Calculated properties

dried amorphous SiO2 surface exposing strained Si sites (free OH density 1.4 nm⁻²), reaction Si3H8 → SiH(SiH3)2* + H* (opening one of the surface's Si-O bonds), 1.45 nm² of surface per supercell; ωB97M-V//r2SCAN+rVV10 (remark: r2SCAN+rVV10 missed its lab check on barriers; one patch of a glass that a learned potential made; the slab has a lower form); activation energy E_a referenced to the adsorbed state: 0.55 eV; transition-state energy relative to the separated reactants: -0.12 eV